MACE-MPA-0 (machine-learned potential) run on orthorhombic Ru-Ir compound RuIr5 [Cmmm, no. 65] finished: E_f = 0.0 eV/atom
HSE06 run on Ag2LiInBr2Cl4 [P1], on the lattice of Na2LiInBr2Cl4 finished: calculated electronic band gap = 3.0 eV
LDA run on monoclinic ordered In0.75Ga0.25P0.75As0.25 [Pm, no. 6], -0.75% biaxial strain in the (001) plane finished: calculated minimum vertical band gap = 0.446 eV
PET-OMAD-S (machine-learned potential) run on SnGeSi6 [Pmm2], at 3 GPa finished: V/N = 21 Å³ per atom
HSE03 run on Mn3Pd2PtNi6 [C2/m] (remark: doubtful: the cell isn't fully relaxed) finished: V/N = 13 Å³ per atom
MEAM (force field) run on tetragonal Pt-Ni compound PtNi4 [I4/m, no. 87] finished: V/N = 12 Å³ per atom
PET-MAD-S 1.6 (machine-learned potential) run on rhombohedral ordered In0.5Al0.5P0.5Sb0.5 [R3m, no. 160] finished: lattice thermal conductivity at 300 K, averaged over x, y and z = 13.41 W/m-K, lattice contribution to the thermal conductivity normal to the c axis at 300 K = 14.68 W/m-K, c-axis phonon thermal conductivity κph at T = 300 K = 10.87 W/m-K, average lattice thermal conductivity of the isotopically pure crystal at 300 K = 13.46 W/m-K
r2SCAN run on monoclinic scandium lead germanide Sc4PbGe3 [Cm, no. 8] finished: average distance from Pb to its 9 nearest neighbors = 2.917 angstrom, average distance from Ge to its 9 nearest neighbors = 2.884 angstrom